Relaxed structures from a DFT study of the gas-phase reaction Hf(CH3O)(MeCp)2(CH3) + HOSiH2OSiH2OH → Hf(OSiH2OSiH2OH)(CH3O)(MeCp)(CH3) + MeCpH; second reactant: a molecular model of a pair of neighbouring silanols, surface modeled: silica, MeCpH: 1-methylcyclopentadiene

They can include metastable forms and fragments. Learned potentials proposed many of the starting structures.

The products' complex (14 C, 26 H, 1 Hf, 4 O and 2 Si atoms, singlet), relaxed in ωB97X-D3(BJ):
47
pbc="F F F"
Hf 0.458 0.528 0.954
C 2.557 -0.265 1.056
H 3.311 0.515 1.264
H 2.711 -1.077 1.788
H 2.794 -0.685 0.059
C 0.6 -2.684 -2.601
H 1.421 -2.919 -3.299
H -0.131 -3.503 -2.636
H 1.027 -2.648 -1.585
C -0.033 -1.372 -2.944
C -1.341 -1.089 -3.149
H -2.165 -1.804 -3.103
C -1.485 0.347 -3.454
H -2.433 0.84 -3.687
C -0.27 0.939 -3.417
H -0.048 1.989 -3.617
C 0.768 -0.105 -3.106
H 1.5 -0.201 -3.929
C 0.313 -1.281 3.985
H -0.456 -1.978 3.625
H 0.272 -1.267 5.086
H 1.297 -1.675 3.689
C 0.095 0.099 3.429
C -1.119 0.625 2.921
H -2.067 0.086 2.868
C -0.891 1.964 2.5
H -1.626 2.627 2.045
C 0.468 2.271 2.745
H 0.965 3.213 2.512
C 1.078 1.118 3.306
H 2.123 1.023 3.599
C 2.103 2.546 -0.934
H 2.149 3.536 -0.443
H 1.984 2.718 -2.02
H 3.074 2.041 -0.774
O 1.045 1.788 -0.436
O -1.547 1.096 -0.365
H 1.347 0.135 -2.198
Si -3.039 0.369 -0.216
H -3.673 1.016 0.954
H -3.814 0.61 -1.452
O -2.882 -1.221 0.047
Si -1.588 -2.172 0.455
H -1.892 -2.735 1.798
H -1.522 -3.269 -0.536
O -0.243 -1.293 0.484
H -1.196 1.205 -1.268

The reactants' complex (14 C, 26 H, 1 Hf, 4 O and 2 Si atoms, singlet), relaxed in ωB97X-D3(BJ):
47
pbc="F F F"
Hf 0.353 0.781 0.487
C 0.831 -1.311 1.175
H 1.519 -1.329 2.039
H 1.301 -1.921 0.39
H -0.085 -1.833 1.497
C 3.621 -0.725 -0.131
H 3.214 -1.515 -0.778
H 3.663 -1.107 0.898
H 4.652 -0.516 -0.459
C 2.801 0.528 -0.225
C 2.07 0.96 -1.357
H 1.918 0.371 -2.262
C 1.565 2.265 -1.103
H 0.961 2.866 -1.783
C 1.987 2.646 0.193
H 1.772 3.594 0.684
C 2.719 1.565 0.748
H 3.183 1.542 1.735
C -3.023 1.949 0.344
H -2.772 2.685 -0.434
H -3.89 2.339 0.901
H -3.331 1.012 -0.141
C -1.872 1.727 1.282
C -1.622 0.56 2.042
H -2.208 -0.358 1.997
C -0.482 0.788 2.861
H -0.044 0.073 3.557
C -0.004 2.086 2.59
H 0.86 2.563 3.052
C -0.848 2.66 1.593
H -0.764 3.664 1.177
C -1.171 0.684 -2.351
H -1.88 -0.021 -2.814
H -0.292 0.771 -3.012
H -1.658 1.671 -2.284
O -0.798 0.218 -1.07
O -2.791 -1.565 -0.489
H -2.052 -0.933 -0.607
Si -2.467 -3.125 -0.129
H -2.056 -3.266 1.294
H -3.711 -3.886 -0.378
O -1.278 -3.748 -1.058
Si 0.166 -3.584 -1.797
H 0.178 -4.415 -3.022
H 1.22 -4.047 -0.859
O 0.441 -2.041 -2.274
H 0.103 -1.321 -1.714

The products' complex (14 C, 26 H, 1 Hf, 4 O and 2 Si atoms, singlet), relaxed in ωB97X-D3(BJ):
47
pbc="F F F"
Hf 0.192 0.728 0.906
C 2.353 1.304 0.693
H 2.532 2.386 0.827
H 3.045 0.769 1.365
H 2.655 1.054 -0.343
C 1.708 -1.911 -2.779
H 2.16 -1.592 -1.825
H 2.409 -1.641 -3.586
H 1.603 -3.005 -2.76
C 0.385 -1.239 -2.973
C 0.255 0.249 -3.18
H 0.785 0.568 -4.097
C -1.227 0.468 -3.303
H -1.696 1.438 -3.482
C -1.854 -0.727 -3.206
H -2.93 -0.897 -3.289
C -0.852 -1.789 -2.99
H -1.083 -2.849 -2.867
C 1.528 -0.708 3.844
H 1.287 -1.729 3.518
H 2.518 -0.446 3.441
H 1.6 -0.71 4.943
C 0.482 0.269 3.383
C -0.868 -0.025 3.067
H -1.327 -1.015 3.115
C -1.515 1.181 2.68
H -2.551 1.277 2.356
C -0.566 2.227 2.758
H -0.742 3.272 2.504
C 0.667 1.663 3.18
H 1.602 2.201 3.327
C 0.049 3.266 -1.072
H -0.18 3.251 -2.154
H -0.542 4.083 -0.617
H 1.121 3.514 -0.956
O -0.259 2.04 -0.486
O -1.93 -0.034 -0.104
H 0.698 0.822 -2.347
Si -2.68 -1.488 0.207
H -3.404 -1.288 1.482
H -3.612 -1.793 -0.9
O -1.593 -2.677 0.368
Si 0.053 -2.678 0.551
H 0.323 -3.267 1.89
H 0.611 -3.563 -0.497
O 0.621 -1.179 0.449
H -1.835 0.222 -1.041

An intermediate (14 C, 26 H, 1 Hf, 4 O and 2 Si atoms, singlet), relaxed in ωB97X-D3(BJ):
47
pbc="F F F"
Hf 1.41 -1.648 -0.763
C 2.936 -3.205 -1.249
H 3.968 -2.89 -1.019
H 2.914 -3.533 -2.302
H 2.716 -4.091 -0.624
C -0.879 0.233 -2.645
H -1.112 1.179 -3.161
H -1.488 0.178 -1.731
H -1.183 -0.592 -3.305
C 0.588 0.149 -2.327
C 1.263 0.794 -1.253
H 0.796 1.424 -0.498
C 2.645 0.474 -1.328
H 3.416 0.802 -0.63
C 2.83 -0.387 -2.434
H 3.77 -0.833 -2.752
C 1.563 -0.586 -3.046
H 1.364 -1.219 -3.913
C -1.316 3.46 -0.433
H -0.291 3.646 -0.784
H -1.876 4.407 -0.493
H -1.795 2.756 -1.133
C -1.326 2.923 0.967
C -2.596 2.605 1.722
H -3.238 3.502 1.81
C -2.105 2.133 3.064
H -2.757 1.804 3.874
C -0.757 2.178 3.085
H -0.112 1.888 3.916
C -0.272 2.669 1.78
H 0.781 2.822 1.529
C -1.488 -3.06 -1.373
H -2.213 -2.29 -1.056
H -1.742 -4.004 -0.86
H -1.604 -3.219 -2.461
O -0.187 -2.671 -1.064
O 1.81 -1.46 1.168
H -3.205 1.841 1.205
Si 1.6 -1.02 2.704
H 2.348 -1.906 3.628
H 2.027 0.393 2.899
O 0.002 -1.115 3.099
Si -1.281 -1.267 2.099
H -2.493 -0.865 2.848
H -1.408 -2.655 1.606
O -1.081 -0.345 0.738
H -0.941 0.601 0.895
